Calculated properties

RuCuO4, (010) film, about 9 Å thick ({100} on the underlying tetragonal axes), with N for the outermost O / DFT-PBEsol / work function 6.07 eV